Calculated properties

crystal; symmetry; theory; theoretical E_g [eV]
Te24O49; P1, #1; hybrid DFT (HSE06); 4.0